r2SCAN on r2SCAN+rVV10 geometries run on bare Co(0001) slab, surface Co atom (bonded to 9 Co, and to C of the adsorbate; level with the adsorbate-free surface's top heavy atom) beside intact adsorbed PhSH, θ = 1.19 nm⁻² (remark: at best metastable, as a reacted form is lower) finished: ground-state q_Bader(Co) = 0.15 e, Bader atomic charge q(Co) in the core-hole final state, hole charge counted = 0.03 e, ground-state local spin moment of Co = 1.63 Bohr magnetons, Co local spin moment in the core-ionized state = 0.34 Bohr magnetons